* the gas-phase dissociative electron attachment e⁻ + LaI3 → LaI2⁻ + I: r2SCAN-D4//ωB97X-D3(BJ) (remark: not checked against measurements) thermochemical threshold Eth(0 K) 2.42 eV